Computed values

Mg₂Zn₄Se₃Te₃ in No. 8, neutral Se vacancy (V(Se)) (site 2 of 3), supercell size: 36 atoms, reference: pure elements
functional: r²SCAN+D4
ΔE_f: 3.98 eV

SrCaZnPAs in No. 36, In dopant on a Zn site (In(Zn)), sublattice concentration 1/6
functional: r2SCAN meta-GGA
energy of substitution: 1.31 eV